First-principles data

r²SCAN run on oxygen vacancy (V_O) close to the interface between amorphous HfO2 and amorphous InGa3Zn2O8, 5.5 Å into the amorphous HfO2 from interface 2, total charge 0, reaction: the O vacancy + H2 → 2 H on its cations (remark: one path at one site in one model; the H2 is bound to the site; may include a change elsewhere in the stack; not checked against measurements) finished: relative energy of the final state (zero: separated neutral site and H2 gas molecule) = -1.41 eV